DFT results

[vdW-DF2] Mn2NbV (110) (P4/mmm, No. 123), 6.2 Å film (remark: doubtful: it includes the strain energy of another functional's geometry): γ_surf = 2.17 J/m2
[SevenNet-l3i5 (machine-learned potential)] BiOSc2 (001) (P4/nmm, No. 129), 8.3 Å film: γ_surf = 0.64 J/m2
[DFT (PBEsol)] Rh3GeBi2 (Cmc21), (100) surface, 5.8 Å film: γ_surf = 0.90 J/m2
[HISS] AsCaMgSbSr (100) (Cmc2_1, No. 36), 9.0 Å film (remark: doubtful: it includes the strain energy of another functional's geometry): γ_surf = 0.87 J/m2